PBEsol predicts that a 2-atom Sn cluster on bare TiN(111), ending in Ti (lowest form found, unreacted with the surface) (remark: the same calculation in r2SCAN+rVV10 missed its lab check; the program warned about an electronic state; the slab's magnetism may be an artefact) has a binding energy per atom relative to isolated adatoms (positive = bound) of 0.18 eV, a ΔE for detaching one adatom to infinite separation on the surface of 0.35 eV and a binding energy per atom relative to free atoms (positive = bound) of 4.80 eV.